First-principles data

[DFT-PBEsol] (11-20)-oriented ordered Ba0.5Ca0.5CuSi surface [P-3m1, #164], thickness t = 6.1 Å: calculated band gap = 0.00 eV
[DFT-HSE06] MnPtS4 [P2/m, #10]: calculated band gap = 0.22 eV
[DFT-HSE06] (0 1 0)-oriented ZrCuSn surface [Pnma, #62], thickness t = 8.6 Å: calculated band gap = 0.00 eV
[DFT-HSE06] PbSnCdSe3 [C2, #5]: calculated band gap = 0.34 eV
[r2SCAN+rVV10] Ni2CuIn2 [P3m1]: calculated band gap = 0.00 eV
[rev-vdW-DF2] InSb2Te4 [R-3m], sheet, 2 layers: calculated band gap = 0.00 eV
[HSE12+SOC] NbAsO5 [P4/n]: calculated band gap = 5.70 eV
[HSEsol] (0 0 1)-oriented potassium trichloride surface [P-1, #2], thickness t = 22.8 Å: calculated band gap = 3.67 eV
[DFT-PBEsol] Sr2AsI, (11-20) film, about 9 Å thick (on the ordered crystal's own axes), with N for the outermost As: calculated band gap = 1.09 eV
[DFT-HSE06] (1 0 0)-oriented La3NiCu3 surface [C2/m, #12], thickness t = 10.0 Å: calculated band gap = 0.00 eV
[DFT-HSE06] (10-10)-oriented Ti3Co2Al3 surface [P-62m, #189], thickness t = 17.4 Å: calculated band gap = 0.00 eV
[PBEsol+SOC] KHoS2 [R-3m, #166] (remark: not the ground state): calculated band gap = 0.00 eV